crystal, symmetry, system, theory, surface energy [J/m²]
tetragonal Co4Be3Ge, No. 123, "(001) surface plane, no spin", r2SCAN+rVV10, 3.10